Calculated properties

[GGA-PBEsol] HfSiC2 in P3m1, +1% uniaxial strain along [1-100] (remark: doubtful): lattice thermal conductivity in the c direction at room temperature = 28.61 W/(m K)